Calculated properties

[DFT (PBE)] 4H-zinc(II) sulfide [P6_3mc], (11-20) facet, 5.8 Å film: surface energy = 0.42 J/m2
[PET-MAD-S 1.6 (machine-learned potential)] α-NaFeO2-type SrHfN2, (11-20) facet, 4.9 Å film: surface energy = 2.02 J/m2
[EAM (force field)] dhcp Al [P63/mmc], (0001) surface, 4.7 Å film: surface energy = 0.85 J/m2 [lab value: Al (Fm-3m): mean surface energy = 0.98 J/m² (crystal-vapor)]
[PET-OMAD-S+D3(BJ) (machine-learned potential)] Al3 P1 Sb2 [Imm2], (100) facet, 4.2 Å film: surface energy = 0.83 J/m2
[DFT-LDA] Br1 Cl1 Cu2 [Pmc2_1], (010) facet, 6.6 Å film (remark: doubtful: it includes the strain energy of another functional's geometry): surface energy = 0.14 J/m2
[non-SCC DFTB (tight binding)] silicon dioxide [I4_1/amd], (100) facet, 7.1 Å film: surface energy = 0.81 J/m2 [lab value: SiO2 (amorphous): mean surface energy = 0.259 J/m² (296 K, surface enthalpy, dried precipitated silica gel, heat of solution calorimetry)]
[DFT (PBE)] corundum-type indium sesquioxide [R-3c], (10-11) facet, 6.9 Å film: surface energy = 0.81 J/m2
[DFT (PBEsol)] Pb2 Se3 Sn1 [Immm], (100) facet, 10.7 Å film: surface energy = 0.48 J/m2